{"compound": "BaHf5Sn3 intermetallic", "space_group": "Immm, no. 71", "system": "NSP calculation", "method": "r2SCAN", "density [g/cm³]": 10.20, "cohesive energy [eV/atom]": 5.17, "states at Fermi level [per eV per atom]": 0.595}
{"compound": "Zr5O3", "space_group": "C2/m", "method": "r2SCAN", "density [g/cm³]": 7.04, "energy above competing phases [meV/atom]": 100, "cohesive energy [eV/atom]": 6.74, "states at Fermi level [per eV per atom]": 0.26}
{"compound": "CaScVO4 (calcium scandium vanadium oxide)", "space_group": "Pnma, no. 62", "method": "r2SCAN", "density [g/cm³]": 4.25, "energy above competing phases [meV/atom]": 19, "cohesive energy [eV/atom]": 6.43}
{"compound": "LaGeO6P", "space_group": "P21/c, no. 14", "method": "r2SCAN+rVV10", "density [g/cm³]": 5.06, "energy above competing phases [meV/atom]": 76, "cohesive energy [eV/atom]": 6.01}
{"compound": "SnSF2", "space_group": "P-6m2, no. 187", "method": "r2SCAN+rVV10", "density [g/cm³]": 4.01, "cohesive energy [eV/atom]": 3.92}
{"compound": "MnFe3B2 (manganese iron boride)", "space_group": "Fmm2, no. 42", "method": "r2SCAN", "density [g/cm³]": 7.24, "energy above competing phases [meV/atom]": 40, "cohesive energy [eV/atom]": 5.17, "states at Fermi level [per eV per atom]": 0.51}
{"compound": "Fe2Be15Al2 intermetallic", "space_group": "R-3m, no. 166", "method": "r2SCAN", "density [g/cm³]": 3.05, "energy above competing phases [meV/atom]": 3, "cohesive energy [eV/atom]": 3.99, "states at Fermi level [per eV per atom]": 0.03}
{"compound": "YMg2O6P", "space_group": "C2, no. 5", "method": "r2SCAN+rVV10", "density [g/cm³]": 3.78, "energy above competing phases [meV/atom]": 105, "cohesive energy [eV/atom]": 5.98}
{"compound": "K2Na3B3 (potassium sodium boride)", "space_group": "P4mm, no. 99", "method": "r2SCAN", "density [g/cm³]": 1.15, "energy above competing phases [meV/atom]": 36, "cohesive energy [eV/atom]": 2.96, "states at Fermi level [per eV per atom]": 0.38}
{"compound": "Ba6Si2OS", "space_group": "R-3, no. 148", "method": "r2SCAN+rVV10", "density [g/cm³]": 4.47, "energy above competing phases [meV/atom]": 84, "cohesive energy [eV/atom]": 4.16}
{"compound": "CsNiO2", "space_group": "I-42d", "method": "r2SCAN", "density [g/cm³]": 5.30, "energy above competing phases [meV/atom]": 95, "cohesive energy [eV/atom]": 3.99}
{"compound": "Sr2LaGaS5 (strontium lanthanum gallium sulfide)", "space_group": "Pnma, no. 62", "method": "r2SCAN", "density [g/cm³]": 4.01, "energy above competing phases [meV/atom]": 26, "cohesive energy [eV/atom]": 4.83}
{"compound": "NbMnC (niobium manganese carbide)", "space_group": "P4/nmm, no. 129", "method": "r2SCAN", "density [g/cm³]": 7.16, "cohesive energy [eV/atom]": 6.20, "states at Fermi level [per eV per atom]": 0.242}
{"compound": "Li3ScNi2 intermetallic", "space_group": "P6/mmm, no. 191", "method": "r2SCAN", "density [g/cm³]": 3.59, "energy above competing phases [meV/atom]": 276, "cohesive energy [eV/atom]": 2.98, "states at Fermi level [per eV per atom]": 0.48}
{"compound": "WS2", "space_group": "P-6m2", "experiment": "WS2 (P63/mmc): cohesive energy 5.78 eV per atom; WS2 (phase not stated): density 7.5 g/cm³ (hexagonal)", "method": "r2SCAN+rVV10", "density [g/cm³]": 6.93, "energy above competing phases [meV/atom]": 24, "cohesive energy [eV/atom]": 5.74}
{"compound": "W6B (tungsten boride)", "space_group": "Cmcm, no. 63", "method": "r2SCAN", "density [g/cm³]": 18.45, "energy above competing phases [meV/atom]": 9, "cohesive energy [eV/atom]": 7.82, "states at Fermi level [per eV per atom]": 0.36}
{"compound": "ZnIrCl5 (zinc iridium chloride)", "space_group": "C2/c, no. 15", "system": "NSP calculation", "method": "r2SCAN+U+rVV10", "density [g/cm³]": 4.83}
{"compound": "LaAu3C3 (lanthanum gold carbide)", "space_group": "P-3m1, no. 164", "method": "r2SCAN", "density [g/cm³]": 10.42, "energy above competing phases [meV/atom]": 63, "cohesive energy [eV/atom]": 5.67, "states at Fermi level [per eV per atom]": 0.25}
{"compound": "Al2WN4 (aluminum tungsten nitride)", "space_group": "P4122, no. 91", "method": "r2SCAN", "density [g/cm³]": 6.79, "energy above competing phases [meV/atom]": 190, "cohesive energy [eV/atom]": 5.84}
{"compound": "SrSnC (strontium tin carbide)", "space_group": "P63/mmc, no. 194", "method": "r2SCAN", "density [g/cm³]": 4.43, "energy above competing phases [meV/atom]": 235, "cohesive energy [eV/atom]": 4.52}
{"compound": "Al6Ge", "space_group": "R-3", "method": "r2SCAN", "density [g/cm³]": 3.43, "energy above competing phases [meV/atom]": 91, "cohesive energy [eV/atom]": 3.54, "states at Fermi level [per eV per atom]": 0.37}
{"compound": "YMn4C3", "space_group": "Pm", "method": "r2SCAN", "density [g/cm³]": 5.97, "cohesive energy [eV/atom]": 5.09, "states at Fermi level [per eV per atom]": 0.362}
{"compound": "WO2I2", "space_group": "I4/m", "experiment": "WO2I2 (monoclinic): density 6.39 g/cm³ (298 K)", "method": "r2SCAN+D4", "density [g/cm³]": 5.25, "energy above competing phases [meV/atom]": 70}
{"compound": "Y2TaPdS6", "space_group": "P21/m", "method": "r2SCAN+rVV10", "density [g/cm³]": 5.52, "energy above competing phases [meV/atom]": 90, "cohesive energy [eV/atom]": 5.58, "states at Fermi level [per eV per atom]": 0.24}
{"compound": "Ir2SnB (iridium tin boride)", "space_group": "Pmmn, no. 59", "method": "r2SCAN", "density [g/cm³]": 14.66, "energy above competing phases [meV/atom]": 51, "cohesive energy [eV/atom]": 6.17, "states at Fermi level [per eV per atom]": 0.32}
{"compound": "Ti7CrGa8 intermetallic", "space_group": "I4/mmm, no. 139", "method": "r2SCAN", "density [g/cm³]": 6.36, "energy above competing phases [meV/atom]": 41, "cohesive energy [eV/atom]": 4.13, "states at Fermi level [per eV per atom]": 0.72}
{"compound": "Li2Sr2O3 (lithium strontium oxide)", "space_group": "I4/mmm, no. 139", "method": "r2SCAN", "density [g/cm³]": 3.88, "energy above competing phases [meV/atom]": 178, "cohesive energy [eV/atom]": 4.55}
{"compound": "Hg2SiSF6", "space_group": "Fd-3m, no. 227", "method": "r2SCAN", "density [g/cm³]": 6.63, "energy above competing phases [meV/atom]": 81, "cohesive energy [eV/atom]": 3.58}
{"compound": "MgCoSb2 (magnesium cobalt antimonide)", "space_group": "Pnma, no. 62", "method": "r2SCAN+rVV10", "density [g/cm³]": 6.73, "energy above competing phases [meV/atom]": 149, "cohesive energy [eV/atom]": 3.22, "states at Fermi level [per eV per atom]": 0.44}
{"compound": "Mn2Ti6N9", "space_group": "P-31m", "method": "r2SCAN", "density [g/cm³]": 5.00, "cohesive energy [eV/atom]": 6.04, "states at Fermi level [per eV per atom]": 0.143}
{"compound": "LuCu7O12", "space_group": "Im-3", "method": "r2SCAN", "density [g/cm³]": 7.19, "energy above competing phases [meV/atom]": 40, "cohesive energy [eV/atom]": 4.30}
{"compound": "SrMo2O6 (strontium molybdenum oxide)", "space_group": "P1, no. 1", "method": "r2SCAN", "density [g/cm³]": 5.16, "energy above competing phases [meV/atom]": 67, "cohesive energy [eV/atom]": 5.83, "states at Fermi level [per eV per atom]": 0.05}